Simulation summary

SnSi5C6 (space group P3m1, #156), neutral native silicon interstitial (Si_i), 48-atom host supercell, chemical potentials taken from the elemental phases by PET-OMat-S (machine-learned potential) -> energy of formation 6.1 eV